DFT results

Within PET-MAD-S 1.6 (machine-learned potential), Ge₆TeSe₃S₂ in P1, triclinic (remark: doubtful: it relaxed to a cell whose proportions differ from the given one's by over 8%) is found to have a formation energy of -0.14 eV/atom.

Pd3Tl2S2 in R-3m was studied in HSE06, where its formation energy equals -0.48 eV/atom.